With r²SCAN+rVV10, we obtain for the reaction Sn-O + NH3 → Sn-NH2 + H-O of one molecule with one Sn-O bond in a-ZnSnO3 (at one 1.96 Å bond picked for a low transition state, with the attacked Sn bonded to 5 O, and the leaving O to 1 Sn and 2 Zn at angles of 110° and 112° to the bond, with the molecule beside it, before it reacts) (remark: a learned potential made the glass; other bonds change too) a Bader charge of the attacked Sn of 2.50 e, a Bader charge of the leaving O of -1.29 e, a Bader charge of the molecule's N of -1.36 e and a Bader charge of the transferred H of 0.45 e.
With r²SCAN+rVV10, we obtain for the reaction Sn-O + H2O → Sn-OH + H-O of one molecule with one Sn-O bond in a-SnO2 (at one 1.97 Å bond picked for a low product, with the attacked Sn bonded to 5 O, and the leaving O to 2 Sn at an angle of 142° to the bond, with the molecule beside it, before it reacts) (remark: a learned potential made the glass; other bonds change too) a Bader charge of the attacked Sn of 2.52 e, a Bader charge of the leaving O of -1.26 e, a Bader charge of the molecule's O of -1.32 e and a Bader charge of the transferred H of 0.68 e.